1. triclinic C14H26N2O12Zn (P-1): r2SCAN+rVV10 nearest neighbours (H–O) 0.98 Å, nearest neighbours (H–C) 1.08 Å, nearest neighbours (C–O) 1.26 Å, nearest neighbours (C–C) 1.33 Å, nearest neighbours (N–C) 1.34 Å, nearest neighbours (Zn–O) 2.08 Å
2. La4SiSeS2 (P2/m): r2SCAN+rVV10 nearest neighbours (La–S) 2.97 Å, nearest neighbours (La–Si) 2.99 Å, nearest neighbours (La–Se) 3.05 Å
3. monoclinic K2NaAsO4 (P21/m): DFT (r2SCAN) nearest neighbours (As–O) 1.69 Å, nearest neighbours (Na–O) 2.23 Å, nearest neighbours (K–O) 2.61 Å
4. C8H8BrN3O2S (P-1): r2SCAN+rVV10 nearest neighbours (H–O) 0.99 Å, nearest neighbours (H–N) 1.01 Å, nearest neighbours (C–H) 1.08 Å, nearest neighbours (C–O) 1.23 Å, nearest neighbours (C–N) 1.33 Å, nearest neighbours (C–C) 1.38 Å
5. monoclinic SrCa2Mg2 (P21/m): DFT (r2SCAN) nearest neighbours (Ca–Mg) 3.42 Å, nearest neighbours (Sr–Mg) 3.58 Å
6. monoclinic YMn3Al9 (C2/m): DFT (r2SCAN) nearest neighbours (Mn–Al) 2.55 Å, nearest neighbours (Y–Al) 3.11 Å
7. C2H12FN6O3P (Cm): r2SCAN+rVV10 nearest neighbours (H–N) 1.01 Å, nearest neighbours (C–N) 1.33 Å, nearest neighbours (P–O) 1.52 Å, nearest neighbours (P–F) 1.59 Å
8. orthorhombic Mg2CrRh3 (Cmmm): DFT (r2SCAN) nearest neighbours (Cr–Rh) 2.59 Å, nearest neighbours (Mg–Rh) 2.62 Å
9. orthorhombic MgTi2Pt3 (Cmmm): DFT (r2SCAN) nearest neighbours (Ti–Pt) 2.71 Å, nearest neighbours (Mg–Pt) 2.74 Å
10. Pd15AgSn4 (P4/mmm): DFT (r2SCAN) nearest neighbours (Pd–Sn) 2.77 Å, nearest neighbours (Pd–Pd) 2.81 Å, nearest neighbours (Pd–Ag) 2.82 Å
11. ScCo2Ga (Fm-3m): DFT (r2SCAN) nearest neighbours (Co–Ga) 2.58 Å, nearest neighbours (Sc–Co) 2.58 Å
12. triclinic C19H10AuClF4NPS (P-1): r2SCAN+rVV10 nearest neighbours (H–C) 1.08 Å, nearest neighbours (N–C) 1.30 Å, nearest neighbours (C–F) 1.33 Å, nearest neighbours (C–C) 1.38 Å, nearest neighbours (C–S) 1.72 Å, nearest neighbours (C–P) 1.81 Å
13. tetragonal HfNi6Ga (P4/mmm): DFT (r2SCAN) nearest neighbours (Ni–Ga) 2.48 Å, nearest neighbours (Ni–Ni) 2.48 Å, nearest neighbours (Hf–Ni) 2.58 Å
14. FeNi3 (I4/mmm): DFT (r2SCAN) nearest neighbours (Fe–Ni) 2.48 Å, nearest neighbours (Ni–Ni) 2.48 Å
15. monoclinic NaCa2BiCl8 (P2/m): r2SCAN+rVV10 nearest neighbours (Ca–Cl) 2.67 Å, nearest neighbours (Bi–Cl) 2.70 Å, nearest neighbours (Na–Cl) 2.72 Å
16. TlYCl4 (C2/c): r2SCAN+rVV10 nearest neighbours (Y–Cl) 2.56 Å, nearest neighbours (Tl–Cl) 3.11 Å
17. tetragonal BaLaMnO4 (I4mm): r2SCAN+U nearest neighbours (Mn–O) 1.95 Å, nearest neighbours (La–O) 2.33 Å, nearest neighbours (Ba–O) 2.58 Å
18. orthorhombic Ba7Sn3O2 (Cmmm): DFT (r2SCAN) nearest neighbours (Ba–O) 2.67 Å, nearest neighbours (Ba–Sn) 3.67 Å
19. tetragonal Rb2AgZnF6 (I4/mmm): DFT (r2SCAN) nearest neighbours (Zn–F) 1.94 Å, nearest neighbours (Ag–F) 2.12 Å, nearest neighbours (Rb–F) 2.97 Å
20. trigonal NiGeSbO6 (P-31c): r2SCAN+U nearest neighbours (Ge–O) 1.90 Å, nearest neighbours (Sb–O) 1.99 Å, nearest neighbours (Ni–O) 2.09 Å
21. TlCuTiF6 (P-31c): DFT (r2SCAN) nearest neighbours (Ti–F) 1.89 Å, nearest neighbours (Cu–F) 2.19 Å, nearest neighbours (Tl–F) 2.80 Å
22. Fe3Co8Ga5 (R-3m): DFT (r2SCAN) nearest neighbours (Co–Ga) 2.42 Å, nearest neighbours (Fe–Co) 2.45 Å
23. V6NiAs (Pm-3): DFT (r2SCAN) nearest neighbours (V–V) 2.31 Å, nearest neighbours (V–Ni) 2.61 Å, nearest neighbours (V–As) 2.63 Å
24. tetragonal Y2ZnSi2 (P4/mbm): DFT (r2SCAN) nearest neighbours (Si–Si) 2.36 Å, nearest neighbours (Zn–Si) 2.74 Å, nearest neighbours (Y–Si) 2.90 Å
25. monoclinic Tl3Ca2SbO6 (C2/m): DFT (r2SCAN) nearest neighbours (Sb–O) 2.01 Å, nearest neighbours (Ca–O) 2.35 Å, nearest neighbours (Tl–O) 2.74 Å
26. tetragonal AgBi2CuO2S2 (P-4m2): DFT (r2SCAN) nearest neighbours (Bi–O) 2.32 Å, nearest neighbours (Ag–S) 2.56 Å, nearest neighbours (Cu–S) 2.56 Å
27. Mn2Pu5S12 (C2/m): DFT (r2SCAN) nearest neighbours (Mn–S) 2.36 Å, nearest neighbours (Pu–S) 2.69 Å
28. monoclinic TlNiCo3O8 (C2/m): r2SCAN+U nearest neighbours (Co–O) 1.85 Å, nearest neighbours (Ni–O) 1.90 Å, nearest neighbours (Tl–O) 2.14 Å
29. monoclinic Na2Sr3ThS6 (C2/m): r2SCAN+rVV10 nearest neighbours (Th–S) 2.80 Å, nearest neighbours (Sr–S) 2.94 Å, nearest neighbours (Na–S) 2.95 Å
30. B33 ZrAl: DFT (r2SCAN) nearest neighbours (Al–Al) 2.64 Å, nearest neighbours (Zr–Al) 2.89 Å
31. monoclinic CsRb3Tl2F6 (C2/m): DFT (r2SCAN) nearest neighbours (Tl–F) 2.66 Å, nearest neighbours (Rb–F) 2.73 Å, nearest neighbours (Cs–F) 2.93 Å
32. tetragonal Ti4WCo3 (P4/mmm): DFT (r2SCAN) nearest neighbours (Ti–Co) 2.59 Å, nearest neighbours (Ti–W) 2.70 Å